Simulation summary

1. monoclinic Ca2ZrSnP3N (Pm): HSE06 (remark: doubtful: it includes the strain energy of another functional's geometry) excess enthalpy over a mechanical mixture of P2/m Ca2ZrSnN4 and P2/m Ca2ZrSnP4 64.98 meV per atom